AgAl6 intermetallic (I4/mmm), (101) facet, 8.6 Å film by r2SCAN+D4 => E_surf 1.22 J/m^2
Ru5Ir6Co (Immm), (001) surface, 17.0 Å film by optPBE-vdW (remark: doubtful) => magnetization M 0.05 Bohr magnetons per atom
NbMo2Pt4Al4 intermetallic (Cm), neutral Pt vacancy (next to 2 Al, 2 Mo, 2 Nb and 6 Pt), 33-atom cell, from the pure elements by HSE06 hybrid DFT (remark: doubtful: it includes the strain energy of another functional's geometry) => defect formation energy 2.72 eV
strontium calcium zinc silicide SrCaZn2Si2 (P-3m1), (11-20) facet, 10.5 Å film by PET-OMat-S (machine-learned potential) => E_surf 0.94 J/m^2
gold silver sulfide AuAg2S2 (I4/mmm), (101) facet, 7.2 Å film by HSE06 hybrid DFT => E_vac − EF 5.82 eV
YB2C2 (I4/mcm), substitutional Ta on the Y site, 1 in 8 by DFT (PBEsol) => a 5.315 Å, lattice parameter c 6.891 Å, average bond length at the dopant site (16 nearest neighbors) 2.619 Å, per-atom volume change ΔV/V0 -2.518 %
SrY2Ni4Ga2 intermetallic (C2/m) by DFT-LDA (remark: doubtful: it includes the strain energy of another functional's geometry) => E_form -0.50 eV atom⁻¹
Ni2SeTe2 (P-1), (001) facet, 19.9 Å film by DFT (PBEsol) => D(E) averaged from about 0.2 eV below to about 0.2 eV above EF 0.655 states/eV per atom